Calculated properties

Formula	Space group	System	Theory	Remark	Result	lab value
Ag9Cu	C2/m	+2% uniaxial strain along [001]	MS-PBEl	-	density of states within about 0.2 eV of the Fermi level 0.245 states/eV per atom	-
monoclinic Ga5 Ir2	C2/c	[010] axis strained by -3%, remaining dimensions unchanged	HSE06	-	computed band gap 0.00 eV	-
Tl2SnCl6	Fm-3m	+1.5% biaxial strain in the (001) plane, other dimensions held	PET-OMat-S (machine-learned potential)	-	energy relative to the unstrained cell 1.021 meV/atom; mean in-plane stress, positive in tension 0.352 GPa	-
triclinic C10H10Cl2ZnN6O2	P-1	-	rVV10	without LO-TO splitting	top optical phonon 3446 cm⁻¹	-
trigonal Hg1 Se3 Te3 Zn5	P3m1	+6.75% shear, axes [11-20] and [1-100]	HSE06	-	mean distance to the nearest neighbour 2.535 Å; shortest distance from Se to its first shell of neighbours 2.466 Å; longest distance from Se to its first shell of neighbours 2.660 Å	-
pyrochlore Y2Mo2O7	-	uniaxial strain ∥ [001]: -0.8%	SevenNet-l3i5 (machine-learned potential)	-	energy relative to the unstrained cell 0.458 meV/atom; uniaxial stress, positive in tension -1.416 GPa	-
MgZnSe2	R3m	+2.4% biaxial strain in the (10-10) plane, other dimensions held	HSE06	-	computed band gap 2.42 eV	-
Pb5Bi2O2	P4/mmm	-	SCAN	-	volume 26.6 Å³ per atom	-
Bi4SSeTe4	Cm	-	optB88-vdW	-	computed band gap 0.50 eV	-
orthorhombic Ba1 Bi2	Cmcm	-	BEEF-vdW	-	energy of formation -0.64 eV per atom	-
rock-salt lanthanum nitride	-	-	HSE06	-	computed smallest direct gap 0.726 eV; shear modulus (Hill average) 76.93 GPa; Young's modulus (Hill average) 194.0 GPa; elastic constant C11 230.4 GPa; elastic constant C12 87.85 GPa; elastic constant C44 80.95 GPa	-
hexagonal Kr (krypton)	P63/mmc	-	HSE06+D3	-	computed band gap 8.65 eV	Kr (solid): band gap 11.6 eV (ionization to conduction band bottom)